[DFT (r2SCAN)] barium aluminum niobate (Ba2AlNbO6) in Fm-3m, #225, at 600 K: median phonon mean free path for heat conduction = 18 nm, median group velocity of heat-carrying phonons = 3.6 km s⁻¹, median lifetime of the phonons responsible for heat conduction = 4.1 ps
[r²SCAN+rVV10] Ba1 S4 Y2 in Pnma, #62, at 300 K: median phonon mean free path for heat conduction = 44 nm, median group velocity of heat-carrying phonons = 2.5 km s⁻¹, median lifetime of the phonons responsible for heat conduction = 15 ps
[r²SCAN+rVV10] Ca2 Ga2 O2 Se3 in P-3m1, #164, at 600 K: median phonon mean free path for heat conduction = 24 nm, median group velocity of heat-carrying phonons = 2.4 km s⁻¹, median lifetime of the phonons responsible for heat conduction = 9.7 ps
[r²SCAN+rVV10] LaAlTe3 in C2/m, at 300 K: median phonon mean free path for heat conduction = 28 nm, median group velocity of heat-carrying phonons = 1.7 km s⁻¹, median lifetime of the phonons responsible for heat conduction = 13 ps